Formula, Symmetry, Theory, Remark, Result
Zn3Zr2TiN6, No. 12, AM05, doubtful: it includes the strain energy of another functional's geometry, E_form -1.03 eV atom⁻¹
AlBiSe, P21/m, rVV10, -, bulk modulus K 20 GPa
Pb3MgSnS5, No. 160, DFT-LDA, -, volume per atom 22.8 Å3/atom
HfTiNi2Ge4, No. 99, PBEsol+DMFT, -, max. long-lived d moment (PM state) 0.152 μB; highest instantaneous on-site magnetic moment of the d electrons 1.624 μB; ratio of the quasiparticle effective mass to the band mass 1.224